r2SCAN+rVV10 run on Cl-covered Ag(111) at a coverage of 13.9 Cl atoms/nm², starting from the clean surface, 0.86 nm² cell (remark: a rebuilt layer, which a real surface needn't reach; from a provisional projection) finished: ICOHP(Cl-Ag), mean for added Cl bonded to 3 Ag = -1.18 eV, mean BO(Cl–Ag) by ICOBI, added Cl bonded to 3 Ag = 0.21
r2SCAN run on polar orthorhombic (Pca21) HfO2 with Ce on 12.5% of the cation sites, with the dopants filling adjacent cation planes in turn, normal to the polar phase's b axis, stress-free, Hf28Ce4O64 cell, single domain, axis 1 the long one and 3 along the polarization as counted from fluorite (remark: not checked against measurements) finished: elastic modulus C11 = 351 GPa, elastic modulus C22 = 398 GPa, elastic modulus C33 = 390 GPa, elastic modulus C23 = 136 GPa, elastic modulus C13 = 112 GPa, elastic modulus C12 = 140 GPa
r2SCAN run on junction of two bcc Mo(001) electrodes separated by O at 3.4 atoms per nm², listed from the bottom up, close-packed rows parallel (remark: an idealized interface) finished: mean net Bader charge on interlayer O = -1.19 e, minimum O-Mo distance = 2.02 Å
DLPNO-CCSD(T)/CBS//B3LYP-D4 plus ωB97M-V/SMD solvation run on cleavage of the Si–O bond by aqueous OH⁻ in the Si(OH)3-OSi(OH)3 cluster model of SiO2, 2 further explicit waters, etchant at 1 mol/L, associative path (remark: this method missed its lab check) finished: Gibbs energy change ΔG for forming the prereaction complex from the separated reactants at 25 °C = -36.7 kJ mol⁻¹, relative Gibbs energy of TS1 (Si-O bond forming and H transfer, 25 °C, separated reactants taken as zero) = 11.1 kJ mol⁻¹, ΔG of the adduct intermediate with respect to the separate reactants at 25 °C = -13.1 kJ mol⁻¹, free energy of the second transition state (Si–O bond breaking) relative to the isolated reactants at 25 °C = 3.8 kJ mol⁻¹, free energy of the product complex with respect to the isolated reactants at 25 °C = -28.4 kJ mol⁻¹